GaAl<sub>2</sub>P<sub>3</sub> (I-4m2, No. 119) | GGA-PBE | calculated band gap: 1.64 eV
BiSbTe<sub>3</sub> (C2/m, No. 12) | PET-OMAD-S+D3(BJ) (machine-learned potential) | volume: 30.6 Å³/atom